Simulation summary

PBE0-D3(BJ)/SMD//B3LYP-D4 gives the aqueous cleavage of the Si-H bond of Si(NH2)3-H (a cluster model of hydrogen-rich nitride or polysilazane) by OH⁻ (3 additional explicit H₂O, etchant at 1 mol L⁻¹, associative reaction path) (remark: this method missed its lab check; the change with temperature is unreliable) a common logarithm of the transition-state theory (TST) rate per bond per second in 1 molar etchant at 80 °C of 1.9.
ωB97M-V/C-PCM//B3LYP-D4 gives Ge–Ge bond oxidation in GeH2(GeH3)-GeH3 (a germanium cluster model) by H2O2 in aqueous solution (3 additional explicit water molecules, 1 M etchant, single-step oxidation) (remark: this method missed its lab check; the change with temperature is unreliable; B3LYP-D4 and ωB97M-V disagree, so the saddle may be misplaced; probably too high, as this functional overestimates saddles with a long O-O bond; ωB97M-V's barriers for Ge and SiGe are far above those from measured etch rates) a common logarithm of the transition-state theory (TST) rate per bond per second in 1 molar etchant at 80 °C of -15.1.
PBE0-D3(BJ)/SMD//B3LYP-D4 gives the aqueous cleavage of the Si-F bond of Si(OSiH3)2(OH)-F (a cluster model of fluorinated SiO2) by water (3 further explicit waters, in pure water, associative path) (remark: this method missed its lab check; the change with temperature is unreliable) a lg(k/s⁻¹) per bond from Eyring theory in pure H2O at 80 °C of 1.9 and a lg(k/s⁻¹) per bond from Eyring theory in pure H2O at 160 °C of 2.2.
r2SCAN-D4/SMD//B3LYP-D4 predicts that the aqueous oxidation of the Ge-Ge bond of GeHF2-GeH3 (a cluster model of germanium) by H2O2 (3 further explicit waters, etchant at 1 mol/L, multistep oxidation) (remark: this method missed its lab check; the change with temperature is unreliable; ωB97M-V's barriers for Ge and SiGe are far above those from measured etch rates) has a common logarithm of the transition-state theory (TST) rate per bond per second in 1 molar etchant at 80 °C of 1.1.
LC-ωPBE-D3(BJ)/SMD//B3LYP-D4 gives the aqueous cleavage of the Si-O bond of Si(OPO(OH)2)(OSiH3)2-OSiH3 (a cluster model of SiO2) by H3PO4 (3 additional explicit H₂O, etchant at 1 mol L⁻¹, associative reaction path) (remark: this method missed its lab check; the change with temperature is unreliable) a common logarithm of the transition-state theory (TST) rate per bond per second in 1 molar etchant at 80 °C of 6.0 and a common logarithm of the transition-state theory (TST) rate per bond per second in 1 molar etchant at 160 °C of 5.1.
r2SCAN-D4/SMD//B3LYP-D4 predicts that the aqueous reaction of water with the SiGe model cluster Si(GeH3)F2-GeH3 that breaks the Si–Ge bond (model with 3 extra explicit waters, reacting associatively in pure water) (remark: this method missed its lab check; the change with temperature is unreliable; ωB97M-V's barriers for Ge and SiGe are far above those from measured etch rates) has a lg(k/s⁻¹) per bond from Eyring theory in pure H2O at 80 °C of 3.2 and a lg(k/s⁻¹) per bond from Eyring theory in pure H2O at 160 °C of 3.5.
PBE0-D3(BJ)/SMD//B3LYP-D4 gives Si-H bond oxidation by H2O2 in water (SiGe cluster model Si(GeH3)(SiH3)2-H) (3 additional explicit water molecules, 1 M etchant, single-step oxidation) (remark: this method missed its lab check; the change with temperature is unreliable; B3LYP-D4 and ωB97M-V disagree, so the saddle may be misplaced) a common logarithm of the transition-state theory (TST) rate per bond per second in 1 molar etchant at 80 °C of -9.4.
LC-ωPBE-D3(BJ)/SMD//B3LYP-D4 predicts that the aqueous-phase reaction of H2O with SiH2F-SiH3 (Si cluster model) that breaks the Si-Si bond (model with 3 extra explicit waters, reacting associatively in pure water) (remark: this method missed its lab check; the change with temperature is unreliable; the vibrations don't confirm a saddle) has a lg(k/s⁻¹) per bond from Eyring theory in pure H2O at 80 °C of -3.8 and a lg(k/s⁻¹) per bond from Eyring theory in pure H2O at 160 °C of -2.1.
r2SCAN-D4/SMD//B3LYP-D4 predicts that the aqueous cleavage of the Si-N bond of Si(NH2)3-NHSiH3 (a cluster model of silicon nitride) by HF2⁻ with NH4⁺ (3 further explicit waters, etchant at 1 mol/L, its parts already together, associative path) (remark: this method missed its lab check; the change with temperature is unreliable; probably overstates the barrier, as another protonated group would leave first; ωB97M-V's Si-N barriers are far below those from measured etch rates) has a log10 of the Eyring rate constant per bond (s⁻¹) at 80 °C and 1 M preassociated etchant of 6.9.
PBE0-D3(BJ)/SMD//B3LYP-D4 predicts that Si–Si cleavage through NH3-assisted water attack on Si(SiH3)(OH)2-SiH3 (a molecular model of silicon) in aqueous solution (3 additional explicit H₂O, etchant at 1 mol L⁻¹, associative reaction path) (remark: this method missed its lab check; the change with temperature is unreliable) has a common logarithm of the transition-state theory (TST) rate per bond per second in 1 molar etchant at 80 °C of 4.0.
PBE0-D3(BJ)/SMD//B3LYP-D4 predicts that the H3O⁺-assisted cleavage of the Si–N bond of Si(NH2)2(OH)-NHSiH3 (a Si3N4 model cluster) by H3PO4 in water (associative route in 1 M pre-associated etchant with 3 extra explicit solvent waters) (remark: this method missed its lab check; the change with temperature is unreliable; probably overstates the barrier, as another protonated group would leave first; ωB97M-V's Si-N barriers are far below those from measured etch rates) has a log10 of the Eyring rate constant per bond (s⁻¹) at 80 °C and 1 M preassociated etchant of 5.6 and a log10 of the Eyring rate constant per bond (s⁻¹) at 160 °C and 1 M preassociated etchant of 7.2.
LC-ωPBE-D3(BJ)/SMD//B3LYP-D4 gives aqueous-phase Si–N bond scission by HF + H3O⁺ in the SiCN model cluster Si(CH3)(NH2)2-NHSiH3 (associative route in 1 M pre-associated etchant with 3 extra explicit solvent waters) (remark: this method missed its lab check; the change with temperature is unreliable; probably overstates the barrier, as another protonated group would leave first; another path, with a much lower barrier, may be taken instead; ωB97M-V's Si-N barriers are far below those from measured etch rates) a log10 of the Eyring rate constant per bond (s⁻¹) at 80 °C and 1 M preassociated etchant of 5.4.
r2SCAN-D4/SMD//B3LYP-D4 gives the aqueous Si(OH)3-CH2SiH3 + H3O⁺ acid hydrolysis reaction (Si–C cleavage, cluster model of SiC or SiCO) (no further explicit waters, etchant at 1 mol/L, direct path with no adduct) (remark: this method missed its lab check; the change with temperature is unreliable; with so few waters the separated reactants lie too high, so the etchant seems too reactive) a common logarithm of the transition-state theory (TST) rate per bond per second in 1 molar etchant at 80 °C of -4.0 and a common logarithm of the transition-state theory (TST) rate per bond per second in 1 molar etchant at 160 °C of -1.5.
LC-ωPBE-D3(BJ)/SMD//B3LYP-D4 predicts that the aqueous oxidation of the Si-Si bond of SiH2(OH)-SiH2CH3 (a cluster model of carbon-doped silicon) by peracetic acid (3 further explicit waters, etchant at 1 mol/L, multistep oxidation) (remark: this method missed its lab check; the change with temperature is unreliable) has a common logarithm of the transition-state theory (TST) rate per bond per second in 1 molar etchant at 80 °C of -2.6.
LC-ωPBE-D3(BJ)/SMD//B3LYP-D4 predicts that the aqueous cleavage of the Si-N bond of Si(NHSiH3)(OH)2-NHSiH3 (a cluster model of silicon nitride) by water (3 further explicit waters, in pure water, associative path) (remark: this method missed its lab check; the change with temperature is unreliable; ωB97M-V's Si-N barriers are far below those from measured etch rates) has a lg(k/s⁻¹) per bond from Eyring theory in pure H2O at 80 °C of -2.5 and a lg(k/s⁻¹) per bond from Eyring theory in pure H2O at 160 °C of -1.7.
ωB97M-V/C-PCM//B3LYP-D4 predicts that the aqueous oxidation of the Si-Ge bond of SiH(GeH3)F-GeH3 (a cluster model of SiGe) by peracetic acid (3 further explicit waters, etchant at 1 mol/L, multistep oxidation) (remark: this method missed its lab check; the change with temperature is unreliable; ωB97M-V's barriers for Ge and SiGe are far above those from measured etch rates) has a common logarithm of the transition-state theory (TST) rate per bond per second in 1 molar etchant at 80 °C of -2.0.
LC-ωPBE-D3(BJ)/SMD//B3LYP-D4 gives the Si(OH)3-H + CH3CO3H reaction (Si–H oxidation, aqueous) (3 additional explicit water molecules, 1 M etchant, stepwise oxidation) (remark: this method missed its lab check; the change with temperature is unreliable) a common logarithm of the transition-state theory (TST) rate per bond per second in 1 molar etchant at 80 °C of -6.6.
PBE0-D3(BJ)/SMD//B3LYP-D4 predicts that the oxidation of the Si–Ge bond in Si(OSiH3)2(GeH3)-GeH3 (a cluster model of native-oxide-covered SiGe) by aqueous H2O2 (3 additional explicit water molecules, 1 M etchant, stepwise oxidation) (remark: this method missed its lab check; the change with temperature is unreliable; ωB97M-V's barriers for Ge and SiGe are far above those from measured etch rates) has a common logarithm of the transition-state theory (TST) rate per bond per second in 1 molar etchant at 80 °C of -2.1.
r2SCAN-D4/SMD//B3LYP-D4 gives Si–O bond cleavage in Si(OH)3-OSi(OH)3 (SiO2 cluster model) by HO2⁻ in aqueous solution with the anion's O–O bond left intact (3 additional explicit H₂O, etchant at 1 mol L⁻¹, associative reaction path) (remark: this method missed its lab check; the change with temperature is unreliable) a common logarithm of the transition-state theory (TST) rate per bond per second in 1 molar etchant at 80 °C of 4.0.
ωB97M-V/C-PCM//B3LYP-D4 gives OH⁻-induced splitting of SiH2(OH)-GeH3 (SiGe model cluster) at its Si–Ge bond under aqueous conditions (3 additional explicit H₂O, etchant at 1 mol L⁻¹, associative reaction path) (remark: this method missed its lab check; the change with temperature is unreliable; ωB97M-V's barriers for Ge and SiGe are far above those from measured etch rates) a common logarithm of the transition-state theory (TST) rate per bond per second in 1 molar etchant at 80 °C of 4.4.
DLPNO-CCSD(T)/CBS//B3LYP-D4 plus ωB97M-V/SMD solvation predicts that HF2⁻ attack on SiH3-H in water leading to Si–H cleavage (3 additional explicit H₂O, etchant at 1 mol L⁻¹, associative reaction path) (remark: this method missed its lab check; the change with temperature is unreliable) has a common logarithm of the transition-state theory (TST) rate per bond per second in 1 molar etchant at 80 °C of 0.5.
r2SCAN-D4/SMD//B3LYP-D4 predicts that the aqueous cleavage of the Sn-O bond of Sn(CH3)(OH)2-OSn(OH)2CH3 (a cluster model of a tin-oxo resist) by acetic acid (3 further explicit waters, etchant at 1 mol/L, a path on which the metal first binds the new group) (remark: this method missed its lab check; the change with temperature is unreliable; rough, as its top isn't a saddle; the metal has fewer neighbors than in many solids, so may react far more easily than its film; the metal may hold too few waters; ωB97M-V's barriers on metals are below measured ones; forms with a further bridge, which can be much lower, were left out) has a common logarithm of the transition-state theory (TST) rate per bond per second in 1 molar etchant at 80 °C of 9.4.
PBE0-D3(BJ)/SMD//B3LYP-D4 predicts that Si-Si bond oxidation by H2O2 in water (silicon cluster model SiH(OH)2-SiH3) (3 additional explicit water molecules, 1 M etchant, stepwise oxidation) (remark: this method missed its lab check; the change with temperature is unreliable) has a common logarithm of the transition-state theory (TST) rate per bond per second in 1 molar etchant at 80 °C of -0.8.
r2SCAN-D4/SMD//B3LYP-D4 predicts that the aqueous cleavage of the Si-Si bond of Si(OH)3-SiH2OH (a cluster model of silicon) by OH⁻ (3 further explicit waters, etchant at 1 mol/L, associative path) (remark: this method missed its lab check; the change with temperature is unreliable) has a common logarithm of the transition-state theory (TST) rate per bond per second in 1 molar etchant at 80 °C of 4.6.
ωB97M-V/C-PCM//B3LYP-D4 predicts that the wet-etch step in which H2SO4 in water breaks the Si-O bond of the SiO2 cluster model Si(OH)3-OSi(OH)3 (associative route in 1 M pre-associated etchant with 3 extra explicit solvent waters) (remark: this method missed its lab check; the change with temperature is unreliable) has a log10 of the Eyring rate constant per bond (s⁻¹) at 80 °C and 1 M preassociated etchant of 1.3 and a log10 of the Eyring rate constant per bond (s⁻¹) at 160 °C and 1 M preassociated etchant of 1.4.
ωB97M-V/C-PCM//B3LYP-D4 gives the wet-etch step in which HF in water breaks the Ge-Si bond of the SiGe cluster model GeH(OH)2-SiH3 (3 additional explicit H₂O, etchant at 1 mol L⁻¹, associative reaction path) (remark: this method missed its lab check; the change with temperature is unreliable; ωB97M-V's barriers for Ge and SiGe are far above those from measured etch rates) a common logarithm of the transition-state theory (TST) rate per bond per second in 1 molar etchant at 80 °C of -13.3.
ωB97M-V/C-PCM//B3LYP-D4 predicts that SiO2 etching by aqueous HF2⁻ plus NH4⁺ (cluster SiF3-OSiH3, Si-O bond broken) (associative route in 1 M pre-associated etchant with 3 extra explicit solvent waters) (remark: this method missed its lab check; the change with temperature is unreliable) has a log10 of the Eyring rate constant per bond (s⁻¹) at 80 °C and 1 M preassociated etchant of 7.1.
PBE0-D3(BJ)/SMD//B3LYP-D4 predicts that the aqueous oxidation of the Si-H bond of Si(AsH2)(SiH3)(OH)-H (a cluster model of silicon with arsenic) by HO2⁻ (3 additional explicit water molecules, 1 M etchant, stepwise oxidation) (remark: this method missed its lab check; the change with temperature is unreliable) has a common logarithm of the transition-state theory (TST) rate per bond per second in 1 molar etchant at 80 °C of 3.3.
r2SCAN-D4/SMD//B3LYP-D4 predicts that aqueous-phase Si–N bond scission by HF + H3O⁺ in the SiCN model cluster Si(CH3)(OH)2-NHSiH3 (associative route in 1 M pre-associated etchant with 3 extra explicit solvent waters) (remark: this method missed its lab check; the change with temperature is unreliable; ωB97M-V's Si-N barriers are far below those from measured etch rates) has a log10 of the Eyring rate constant per bond (s⁻¹) at 80 °C and 1 M preassociated etchant of 7.9.
LC-ωPBE-D3(BJ)/SMD//B3LYP-D4 gives the aqueous cleavage of the Si-N bond of Si(NH2)F2-N(SiH3)2 (a cluster model of silicon nitride) by acid hydrolysis with H3O⁺ (3 further explicit waters, etchant at 1 mol/L, associative path) (remark: this method missed its lab check; the change with temperature is unreliable; ωB97M-V's Si-N barriers are far below those from measured etch rates) a common logarithm of the transition-state theory (TST) rate per bond per second in 1 molar etchant at 80 °C of 5.6 and a common logarithm of the transition-state theory (TST) rate per bond per second in 1 molar etchant at 160 °C of 5.1.
ωB97M-V/C-PCM//B3LYP-D4 gives Si–H bond cleavage in SiHF2-H by HF in aqueous solution (3 additional explicit H₂O, etchant at 1 mol L⁻¹, associative reaction path) (remark: this method missed its lab check; the change with temperature is unreliable) a common logarithm of the transition-state theory (TST) rate per bond per second in 1 molar etchant at 80 °C of 2.6.
ωB97M-V/C-PCM//B3LYP-D4 gives the aqueous cleavage of the Si-O bond of Si(OSiH3)2(OH)-OSiH3 (a cluster model of SiO2) by NH2OH (by its O) (3 further explicit waters, etchant at 1 mol/L, associative path) (remark: this method missed its lab check; the change with temperature is unreliable) a common logarithm of the transition-state theory (TST) rate per bond per second in 1 molar etchant at 80 °C of -2.8.